First-principles data

- Ac2O6SnZn (space group P21/c): DFT-r2SCAN Sn-site V_zz 0.91 ×10²¹ V/m², Sn-site field-gradient asymmetry parameter 0.82
- Al8CrGa2 (space group C2/m): DFT-r2SCAN Cr-site V_zz -1.03 ×10²¹ V/m², Cr-site field-gradient asymmetry parameter 0.08, Cr NQCC (absolute value) 3.72 MHz, highest ν_NQR(Cr) 1.86 MHz, Ga-site V_zz -1.48 ×10²¹ V/m², Ga-site field-gradient asymmetry parameter 0.17
- Au2CLa6Pd (space group P21/c): DFT-r2SCAN Pd-site V_zz -1.32 ×10²¹ V/m², Pd-site field-gradient asymmetry parameter 0.85, Pd NQCC (absolute value) 21.0 MHz, highest ν_NQR(Pd) 5.70 MHz, C-site V_zz 0.46 ×10²¹ V/m², C-site field-gradient asymmetry parameter 0.76
- FeRbSe3V (space group P21/m): DFT-r2SCAN V-site V_zz -5.75 ×10²¹ V/m², V-site field-gradient asymmetry parameter 0.35, V NQCC (absolute value) 7.22 MHz, highest ν_NQR(V) 1.53 MHz
- Cl6CsHgNb (space group P312): r2SCAN+rVV10 Cs-site V_zz 3.34 ×10²¹ V/m², Cs-site field-gradient asymmetry parameter 0.00, Cs NQCC (absolute value) 0.277 MHz, highest ν_NQR(Cs) 0.059 MHz, Nb-site V_zz 0.143 ×10²¹ V/m², Nb-site field-gradient asymmetry parameter 0.00
- HfNiTi2 (space group P4/mmm): DFT-r2SCAN Hf-site V_zz 1.73 ×10²¹ V/m², Hf-site field-gradient asymmetry parameter 0.00, Hf NQCC (absolute value) 141 MHz, highest ν_NQR(Hf) 30.2 MHz, Ti-site V_zz 1.63 ×10²¹ V/m², Ti-site field-gradient asymmetry parameter 0.00
- CoO3PScSr2 (space group P4/nmm): DFT-r2SCAN Co-site V_zz -5.19 ×10²¹ V/m², Co-site field-gradient asymmetry parameter 0.00, Co NQCC (absolute value) 52.7 MHz, highest ν_NQR(Co) 11.3 MHz, Sc-site V_zz 6.79 ×10²¹ V/m², Sc-site field-gradient asymmetry parameter 0.00
- Mg3MoN3 (space group Cmcm): DFT-r2SCAN Mo-site V_zz -28.0 ×10²¹ V/m², Mo-site field-gradient asymmetry parameter 0.43, Mo NQCC (absolute value) 14.9 MHz, highest ν_NQR(Mo) 4.32 MHz
- Ag2Se4Tl2Zr (space group C2/m): r2SCAN+rVV10 Tl-site V_zz -4.66 ×10²¹ V/m², Tl-site field-gradient asymmetry parameter 0.26, Ag-site V_zz -1.53 ×10²¹ V/m², Ag-site field-gradient asymmetry parameter 0.24, Zr-site V_zz 3.91 ×10²¹ V/m², Zr-site field-gradient asymmetry parameter 0.87
- Co3Nb2Rh3 (space group Pmmm): DFT-r2SCAN Nb-site V_zz -0.31 ×10²¹ V/m², Nb-site field-gradient asymmetry parameter 0.91, Nb NQCC (absolute value) 2.43 MHz, highest ν_NQR(Nb) 0.376 MHz
- PdSiTe3 (space group C2/m): r2SCAN+rVV10 Si-site V_zz -0.94 ×10²¹ V/m², Si-site field-gradient asymmetry parameter 0.28
- BaGePPt3 (space group Cmcm): DFT-r2SCAN Ba-site V_zz 5.07 ×10²¹ V/m², Ba-site field-gradient asymmetry parameter 0.47, Ba NQCC (absolute value) 28.9 MHz, highest ν_NQR(Ba) 15.0 MHz, Ge-site V_zz 8.83 ×10²¹ V/m², Ge-site field-gradient asymmetry parameter 0.49
- BaRhZn2 (space group R-3m): DFT-r2SCAN Ba-site V_zz -15.6 ×10²¹ V/m², Ba-site field-gradient asymmetry parameter 0.00, Ba NQCC (absolute value) 89.0 MHz, highest ν_NQR(Ba) 44.5 MHz, Rh-site V_zz 3.89 ×10²¹ V/m², Rh-site field-gradient asymmetry parameter 0.00
- BNaO3Ra (space group C2/m): DFT-r2SCAN Ra-site V_zz 40.8 ×10²¹ V/m², Ra-site field-gradient asymmetry parameter 0.08, B-site V_zz 2.64 ×10²¹ V/m², B-site field-gradient asymmetry parameter 0.00, B NQCC (absolute value) 2.59 MHz, highest ν_NQR(B) 1.29 MHz
- Al3Ge2RhScY2 (space group Amm2): DFT-r2SCAN Rh-site V_zz 2.26 ×10²¹ V/m², Rh-site field-gradient asymmetry parameter 0.77, Ge-site V_zz -8.04 ×10²¹ V/m², Ge-site field-gradient asymmetry parameter 0.34, Ge NQCC (absolute value) 38.1 MHz, highest ν_NQR(Ge) 6.29 MHz
- TiVMn2As4 (space group P2/m): DFT-r2SCAN Ti-site V_zz -3.70 ×10²¹ V/m², Ti-site field-gradient asymmetry parameter 0.21, Ti NQCC (absolute value) 22.1 MHz, highest ν_NQR(Ti) 4.72 MHz, V-site V_zz -2.88 ×10²¹ V/m², V-site field-gradient asymmetry parameter 0.93
- TiNbC (space group R-3m): DFT-r2SCAN Ti-site V_zz 1.40 ×10²¹ V/m², Ti-site field-gradient asymmetry parameter 0.00, Ti NQCC (absolute value) 8.37 MHz, highest ν_NQR(Ti) 1.79 MHz, Nb-site V_zz -1.52 ×10²¹ V/m², Nb-site field-gradient asymmetry parameter 0.00
- Po4ThTl4 (space group C2/m): r2SCAN+rVV10 Th-site V_zz -8.60 ×10²¹ V/m², Th-site field-gradient asymmetry parameter 0.78, Th NQCC (absolute value) 647 MHz, highest ν_NQR(Th) 177 MHz
- Mg3Ni2Y2 (space group Cmmm): DFT-r2SCAN Y-site V_zz 2.40 ×10²¹ V/m², Y-site field-gradient asymmetry parameter 0.81, Ni-site V_zz 5.65 ×10²¹ V/m², Ni-site field-gradient asymmetry parameter 0.61, Ni NQCC (absolute value) 22.1 MHz, highest ν_NQR(Ni) 11.7 MHz
- C9H17B10NO (space group P-1): r2SCAN+rVV10 O-site V_zz -15.0 ×10²¹ V/m², O-site field-gradient asymmetry parameter 0.18, O NQCC (absolute value) 9.31 MHz, highest ν_NQR(O) 2.78 MHz, N-site V_zz -7.32 ×10²¹ V/m², N-site field-gradient asymmetry parameter 0.17
- Na3VO2(HIO6)·5H2O (space group P-1): r2SCAN+rVV10 V-site V_zz -5.07 ×10²¹ V/m², V-site field-gradient asymmetry parameter 0.27, V NQCC (absolute value) 6.38 MHz, highest ν_NQR(V) 1.36 MHz, I-site V_zz 12.3 ×10²¹ V/m², I-site field-gradient asymmetry parameter 0.17
- Na2In3Ge (space group Cm): DFT-r2SCAN Ge-site V_zz -1.26 ×10²¹ V/m², Ge-site field-gradient asymmetry parameter 0.13, Ge NQCC (absolute value) 5.96 MHz, highest ν_NQR(Ge) 0.992 MHz
- AgPt2RhSc4 (space group R-3m): DFT-r2SCAN Rh-site V_zz 1.43 ×10²¹ V/m², Rh-site field-gradient asymmetry parameter 0.00, Ag-site V_zz -0.69 ×10²¹ V/m², Ag-site field-gradient asymmetry parameter 0.00
- BaMg5Zn2 (space group Immm): DFT-r2SCAN Ba-site V_zz 6.87 ×10²¹ V/m², Ba-site field-gradient asymmetry parameter 0.34, Ba NQCC (absolute value) 39.2 MHz, highest ν_NQR(Ba) 20.0 MHz, Zn-site V_zz 1.00 ×10²¹ V/m², Zn-site field-gradient asymmetry parameter 0.14